First-principles data

When the reaction O-H* + Co(iPr-amd)2 → O-Co(iPr-amd)* + HiPr-amd (Co(iPr-amd)2 = bis(N,N'-diisopropylacetamidinato)cobalt) on amorphous SiO2 with 4.1 OH per nm² (1.45 nm² cell, gas at 10 Pa) is calculated with transition-state theory on ωB97M-V//r2SCAN+rVV10 (remark: r2SCAN+rVV10 missed its lab check on sticking probabilities; from a constrained structure, not a true saddle; one patch of a glass that a learned potential made; the slab has a lower form; with estimated vibrations), the kB T² d ln k/dT for the reaction from the adsorbed state at 250 °C is 0.60 eV, the lg(k/s⁻¹) for the reaction starting from the adsorbed state, 250 °C is 3.5 and the log10 of the fraction of impinging molecules that react at 250 °C is -3.8. When the reaction HfCp(NMe2)3 → C11H22HfN3* + H* (by C-H scission; HfCp(NMe2)3 = (cyclopentadienyl)tris(dimethylamido)hafnium) at a full inhibitor layer of 1-octanethiol (bound by OctSH → C8H17S* + ½ H2; 6.1 per nm²), less one molecule per cell, on bare W(110) (1.48 nm² cell, gas at 10 Pa) is calculated with transition-state theory on optB88-vdW//r2SCAN+rVV10 (remark: not checked against measurements; from a constrained structure, not a true saddle; with estimated vibrations), the kB T² d ln k/dT for the reaction from the adsorbed state at 250 °C is 4.96 eV, the lg(k/s⁻¹) for the reaction starting from the adsorbed state, 250 °C is -39.6 and the log10 of the fraction of impinging molecules that react at 250 °C is -52.0. We ran transition-state theory on r2SCAN+rVV10 on the reaction Hf(NMe2)4 → C8H23HfN4* + H* (by C-H scission; Hf(NMe2)4 = tetrakis(dimethylamido)hafnium) at a full inhibitor layer of (dimethylamino)trimethylsilane (bound by SiMe3(NMe2) → SiC5H14N* + ½ H2; 2.2 per nm²) on bare Ru(10-10) (0.92 nm² cell, gas at 10 Pa) (remark: not checked against measurements; crowded by its periodic images; its electronic state is in doubt; r2SCAN+rVV10's magnetism here may be an artefact; with estimated vibrations) and found that its kB T² d ln k/dT for the reaction from the adsorbed state at 250 °C is 0.64 eV, its log10 of the forward prefactor in s⁻¹ at 250 °C, with the adsorbed state as the initial state is 8.4 and its lg(k/s⁻¹) for the reaction starting from the adsorbed state, 250 °C is 2.2. We ran transition-state theory on rev-vdW-DF2//r2SCAN+rVV10 on the reaction Ru(tmm)(CO)3 → Ru(tmm)(CO)2* + CO* (Ru(tmm)(CO)3 = tricarbonyl(trimethylenemethane)ruthenium) on Cu(111) (clean surface) (lateral cell area 0.88 nm², under 10 Pa of gas) (remark: this method missed its lab check on sticking probabilities; a lower, reacted state exists; an approximate top, which may be no true saddle) and found that its kB T² d ln k/dT for the reaction from the adsorbed state at 250 °C is 0.11 eV, its lg(k/s⁻¹) for the reaction starting from the adsorbed state, 250 °C is 12.4, its log10 of the rate constant of the reverse reaction in s⁻¹ at 250 °C is 2.3 and its log10 of the site-normalised forward rate (s⁻¹) at 250 °C, reverse step neglected is -0.7. We ran transition-state theory on rev-vdW-DF2//r2SCAN+rVV10 on the reaction Ge-H* + SiH3Cl → Ge-Cl* + SiH4 on H/Si0.5Ge0.5(100)-(2×1) (two H per dimer, one on each atom) (lateral cell area 1.22 nm², under 10 Pa of gas) (remark: this method missed its lab check on sticking probabilities; one random arrangement of the alloy) and found that its kB T² d ln k/dT for the reaction from the adsorbed state at 250 °C is 1.39 eV, its lg(k/s⁻¹) for the reaction starting from the adsorbed state, 250 °C is -1.0, its log10 of the rate constant of the reverse reaction in s⁻¹ at 250 °C is -0.6 and its log10 of the fraction of impinging molecules that react at 250 °C is -14.7. When the reaction O-[C3H9Si]* + HfCl4 → O-HfCl3* + [C3H9Si]Cl at a full inhibitor layer of (dimethylamino)trimethylsilane (bound by SiMe3(NMe2) + H* → SiC3H9* + C2H7N; 3.1 per nm²) on HfO2(-111) (monoclinic, hydroxylated, terminal OH 2.3/nm², bridging OH 2.3/nm²) (lateral cell area 1.31 nm², under 10 Pa of gas) is calculated with transition-state theory on HSE06-D3(BJ)//r2SCAN+rVV10 (remark: not checked against measurements; a higher saddle may lie on the way; with estimated vibrations), the kB T² d ln k/dT for the reaction from the adsorbed state at 250 °C is 2.28 eV, the lg(k/s⁻¹) for the reaction starting from the adsorbed state, 250 °C is -10.8 and the log10 of the fraction of impinging molecules that react at 250 °C is -24.0. We ran transition-state theory on rev-vdW-DF2//r2SCAN+rVV10 on the reaction O-H* + Ru(tmm)(CO)3 → O-Ru(CO)3(tmm·H)* (Ru(tmm)(CO)3 = tricarbonyl(trimethylenemethane)ruthenium) at a full inhibitor layer of aniline (bound by aniline + OH* → C6H6N* + H2O; 4.3 per nm²), less one molecule per cell, on OH-terminated amorphous InGaZnO4 (6.9 OH nm⁻²) (lateral cell area 1.16 nm², under 10 Pa of gas) (remark: not checked against measurements; one patch of a glass that a learned potential made; the slab has a lower form; with estimated vibrations) and found that its kB T² d ln k/dT for the reaction from the adsorbed state at 250 °C is 2.04 eV, its lg(k/s⁻¹) for the reaction starting from the adsorbed state, 250 °C is -6.7 and its log10 of the site-normalised forward rate (s⁻¹) at 250 °C, reverse step neglected is -15.7. When the reaction Ru(EtCp)2 → C14H17Ru* + H* (by C-H scission, on the surface's metal atoms; Ru(EtCp)2 = bis(ethylcyclopentadienyl)ruthenium) at a full inhibitor layer of phenylphosphonic acid (bound by PhPO3H2 → PC6H6O3* + ½ H2; 4.5 per nm²) on bare TiN(100) surface (lateral cell area 1.78 nm², under 10 Pa of gas) is calculated with transition-state theory on rev-vdW-DF2//r2SCAN+rVV10 (remark: not checked against measurements; from a constrained structure, not a true saddle; its electronic state is in doubt; with estimated vibrations), the kB T² d ln k/dT for the reaction from the adsorbed state at 250 °C is 3.63 eV and the lg(k/s⁻¹) for the reaction starting from the adsorbed state, 250 °C is -21.5. When the reaction MoO2(acac)* + H2 → MoHO2* + Hacac on hydroxylated monoclinic ZrO2(-111), with 4.5 bridging OH per nm², carrying the product of O-H* + MoO2(acac)2 → O-MoO2(acac)* + Hacac (lateral cell area 1.33 nm², under 10 Pa of gas) is calculated with transition-state theory on optB88-vdW//r2SCAN+rVV10 (remark: not checked against measurements), the kB T² d ln k/dT for the reaction from the adsorbed state at 250 °C is 1.47 eV, the lg(k/s⁻¹) for the reaction starting from the adsorbed state, 250 °C is -2.6, the log10 of the rate constant of the reverse reaction in s⁻¹ at 250 °C is 8.3, the Arrhenius activation energy for desorption of the gaseous product at 250 °C is 0.72 eV, the common logarithm of k_des in s⁻¹ for the volatile product at 250 °C is 10.8 and the log10 of the fraction of impinging molecules that react at 250 °C is -15.7. We ran transition-state theory on optB88-vdW//r2SCAN+rVV10 on the reaction Hf(NMe2)4 → Hf(NMe2)3* + NMe2* (Hf(NMe2)4 = tetrakis(dimethylamido)hafnium) at a full inhibitor layer of butanethiol (bound by BuSH → C4H9S* + ½ H2; 6.5 per nm²), less one molecule per cell, on bare NiAl(110) surface (lateral cell area 0.92 nm², under 10 Pa of gas) (remark: not checked against measurements; a lower path may exist; a surface atom is drawn up, over an unknown barrier; an inhibitor lifts off the surface, over an unknown barrier; an unconfirmed saddle; includes a rearrangement of the surface; the inhibitors move aside, over an unknown barrier; the reference layer relaxed to a lower form; with estimated vibrations) and found that its kB T² d ln k/dT for the reaction from the adsorbed state at 250 °C is 2.39 eV, its lg(k/s⁻¹) for the reaction starting from the adsorbed state, 250 °C is -14.5 and its log10 of the site-normalised forward rate (s⁻¹) at 250 °C, reverse step neglected is -19.8. When the reaction [C8H18O3P]H* + MoCl5 → [C8H18O3P]MoCl4* + HCl at a full inhibitor layer of octylphosphonic acid (bound by OctPO3H2 → OctPO3H2*; 4.5 per nm²) on OH-terminated amorphous Al2O3 (7.2 OH nm⁻²) (lateral cell area 1.11 nm², under 10 Pa of gas) is calculated with transition-state theory on HSE06-D3(BJ)//r2SCAN+rVV10 (remark: not checked against measurements; from a constrained structure, not a true saddle; one patch of a glass that a learned potential made; the reference layer relaxed to a lower form; the slab has a lower form; with estimated vibrations), the kB T² d ln k/dT for the reaction from the adsorbed state at 400 °C is 2.71 eV, the lg(k/s⁻¹) for the reaction starting from the adsorbed state, 400 °C is -10.0 and the log10 of the fraction of impinging molecules that react at 400 °C is -23.8. When the reaction Ru(tmm)(CO)3 → Ru(tmm)(CO)2* + CO (Ru(tmm)(CO)3 = tricarbonyl(trimethylenemethane)ruthenium) on rutile SnO2(110) with 4.7 nm⁻² terminal OH and 4.7 nm⁻² bridging OH (lateral cell area 1.29 nm², under 10 Pa of gas) is calculated with transition-state theory on HSE06-D3(BJ)//r2SCAN+rVV10 (remark: r2SCAN+rVV10 missed its lab check on sticking probabilities; sensitive to the slab's thickness; with estimated vibrations), the kB T² d ln k/dT for the reaction from the adsorbed state at 250 °C is 1.65 eV, the lg(k/s⁻¹) for the reaction starting from the adsorbed state, 250 °C is -2.6, the log10 of the rate constant of the reverse reaction in s⁻¹ at 250 °C is 6.8 and the log10 of the fraction of impinging molecules that react at 250 °C is -14.8.